DFT results

[DFT-LDA] ZrCo₆Ge₃Si₃ (P6̄m2), P = 6 GPa: DOS near EF (about ±0.4 eV) = 0.665 states/eV per atom
[r²SCAN] TaNbO₅ (Pm), P = 1.5 GPa: calculated smallest valence-to-conduction band gap at the same k-point = 2.897 eV